First-principles data

We ran r2SCAN meta-GGA on Mg2Zn2S3Te (R3m) and found that its direction-averaged hole mass mh (harmonic mean) is 0.433 m_e.